DFT results

At the r2SCAN level, YZrN$_{2}$ (R$\bar{3}$m) shows a computed band gap of 0.00 eV.
At the r2SCAN+rVV10 level, I-42m Cu2CdGeSe4(103) on Fm-3m Rb2Te(111), fit 2 shows a work of separation of 0.460 J/m², a shortest distance across of 2.49 Å and an interface dipole of 2.11 eV.
At the r2SCAN+rVV10 level, Al (100) (Fm$\bar{3}$m)/Bi$_{2}$In$_{4}$S$_{9}$ (100) (P2$_{1}$/m) (remark: this method failed a lab check: work of separation) shows a work of separation of 0.470 J/m².
According to r2SCAN+rVV10 with HSE06 band edges, a film of SrRuO$_{3}$ (101) (Pnma) on TbN (100) (Fm$\bar{3}$m) (remark: this method failed a lab check: a barrier's change between two metals on one substrate; 4f levels left out) has an electron barrier of 0.203 eV and a hole barrier of 0.526 eV.
At the r2SCAN+rVV10 level, InGaSb$_{2}$ (100) (P$\bar{4}$m2) [zincblende (110)]/CuGaSe$_{2}$ (110) (I$\bar{4}$2d) shows a work of separation of 0.503 J/m², a shortest distance across of 2.55 Å and an interface dipole of -0.327 eV.
According to r2SCAN+rVV10, LuS (100) (Fm$\bar{3}$m)/MoSi$_{2}$ (110) (I4/mmm) has a work of separation of 2.13 J/m², a shortest distance across of 2.67 Å and a contact potential of -1.81 eV.
According to r2SCAN+rVV10 with HSE06 band edges, a TiNBr/HfSe$_{3}$ heterobilayer (remark: unreliable, as it has next to no gap; this method failed a lab check: barrier for holes) has a hole barrier from the lower sheet into the upper of 1.28 eV.
At the r2SCAN+rVV10 level, ZnAs$_{2}$ (100) (P2$_{1}$/c)/GaAs (100) (F$\bar{4}$3m) shows a work of separation of 0.701 J/m², a shortest distance across of 2.38 Å and an interface dipole of -0.550 eV.